Compound	Space group	Theory	Result
HfTiZnGa	I-4m2	r²SCAN	elastic constant (C11) 182 GPa; elastic constant (C12) 79.0 GPa; elastic constant (C13) 96.7 GPa; elastic constant (C33) 159 GPa; elastic constant (C44) 98.3 GPa; elastic constant (C66) 58.7 GPa
La2IrCu3Ga4	P-4m2	r²SCAN	elastic constant (C11) 160 GPa; elastic constant (C12) 52.7 GPa; elastic constant (C13) 88.3 GPa; elastic constant (C33) 129 GPa; elastic constant (C44) 46.9 GPa; elastic constant (C66) 22.8 GPa
CsCrP2O7	P21/c	r2SCAN+U	elastic constant (C11) 111 GPa; elastic constant (C12) 44.5 GPa; elastic constant (C13) 32.9 GPa; elastic constant (C22) 133 GPa; elastic constant (C23) 25.8 GPa; elastic constant (C33) 169 GPa
Ti2NbGa	Cmcm	r²SCAN	elastic constant (C11) 219 GPa; elastic constant (C12) 90.5 GPa; elastic constant (C13) 101 GPa; elastic constant (C22) 239 GPa; elastic constant (C23) 84.0 GPa; elastic constant (C33) 238 GPa
C6H9N5O4	P-1	r2SCAN+rVV10	elastic constant (C45) 1.4 GPa; elastic constant (C46) -1.3 GPa; elastic constant (C56) -5.3 GPa
AgCo2F6	P-1	r2SCAN+U	elastic constant (C44) 29.0 GPa; elastic constant (C55) 32.1 GPa; elastic constant (C66) 19.1 GPa; elastic constant (C14) 1.0 GPa; elastic constant (C15) 4.9 GPa; elastic constant (C16) 3.3 GPa
K2Ca4Si8O21	P-1	r²SCAN	elastic constant (C45) -4.7 GPa; elastic constant (C46) -0.4 GPa; elastic constant (C56) 2.1 GPa
SrCa12	I4/mmm	r²SCAN	elastic constant (C11) 29.9 GPa; elastic constant (C12) 9.4 GPa; elastic constant (C13) 9.9 GPa; elastic constant (C33) 26.3 GPa; elastic constant (C44) 6.7 GPa; elastic constant (C66) 5.9 GPa
ordered Ba0.5Sr0.5Mg5	Pmmm	r²SCAN	elastic constant (C44) 14.4 GPa; elastic constant (C55) 23.4 GPa; elastic constant (C66) 24.5 GPa
sodium metaborate	R-3c	r²SCAN	elastic constant (C11) 116 GPa; elastic constant (C12) 50.6 GPa; elastic constant (C13) 33.6 GPa; elastic constant (C33) 56.2 GPa; elastic constant (C44) 16.0 GPa; elastic constant (C14) -1.8 GPa
C11H14OS	P-1	r2SCAN+rVV10	elastic constant (C44) 5.9 GPa; elastic constant (C55) 1.9 GPa; elastic constant (C66) 1.3 GPa; elastic constant (C14) -0.9 GPa; elastic constant (C15) -0.9 GPa; elastic constant (C16) 0.4 GPa
DyZn5	P6/mmm	r²SCAN	elastic constant (C11) 153 GPa; elastic constant (C12) 61.7 GPa; elastic constant (C13) 55.0 GPa; elastic constant (C33) 191 GPa; elastic constant (C44) 67.3 GPa
Mg2Ir3Si	R-3m	r²SCAN	elastic constant (C11) 326 GPa; elastic constant (C12) 147 GPa; elastic constant (C13) 115 GPa; elastic constant (C33) 325 GPa; elastic constant (C44) 65.8 GPa; elastic constant (C14) 21.5 GPa
Lu2Ir3Si5	Ibam	r²SCAN	elastic constant (C11) 287 GPa; elastic constant (C12) 156 GPa; elastic constant (C13) 120 GPa; elastic constant (C22) 277 GPa; elastic constant (C23) 136 GPa; elastic constant (C33) 252 GPa
Li2BaSi	Pmmn	r²SCAN	elastic constant (C11) 68.5 GPa; elastic constant (C12) 14.2 GPa; elastic constant (C13) 5.1 GPa; elastic constant (C22) 50.1 GPa; elastic constant (C23) 30.0 GPa; elastic constant (C33) 41.3 GPa
Fe3Co5	Cmmm	r²SCAN	elastic constant (C44) 66.4 GPa; elastic constant (C55) 147 GPa; elastic constant (C66) 152 GPa